Simulation summary

Crystal	Space group	System	Theory	Remark	CBM effective mass [m0]
trirutile-type MgTa2O6	-	uniaxial strain ε = -1.6% along [001]	DFT (PBEsol)	doubtful: the k-points may have missed a band edge, or a crossing of bands	1.28
ordered Mg2Sn0.5Si0.5O4	P3m1	uniaxial strain ε = +1.5% along [0001]	revTPSS	-	0.40
Mg4AsI5	I4/mmm	-	vdW-DF-C09	-	0.32
InAl3PAs3	R3m	-	DFT (PBE)	-	0.09
PbYGaO4	I4mm	-	DFT (PBEsol)	doubtful: it relaxed to a cell whose proportions differ from the given one's by over 8%	0.47
MnZnS2	Cm	-	RPBE	doubtful	1.21
ordered Ba0.5Sr0.5Zr0.5Ti0.5O3	Pmmm	at 2 GPa	DFT (PBE)	-	0.62
B4 MgS	-	-	r2SCAN meta-GGA	-	0.28